Simulation summary

SOGGA11 gives Ti2Mn2Ir2GaSi [C222] (parallel spin alignment) a near-Fermi-level density of states (DOS, window half-width ≈ 0.4 eV) of 0.839 states/eV per atom, a DOS spin polarization near EF of -33.75 % and a highest spin magnetic moment among all atomic sites of 0.406 μ_B.